First-principles data

Q: What does VASP (PBEsol, Makov-Payne) give for fourfold vacancy beside Sc in HfO2 at Δμ(O) = −4.1 eV?
A: The E_rel (first electron) is 1.07 eV and the photoionization energy of the first trapped electron is 2.54 eV.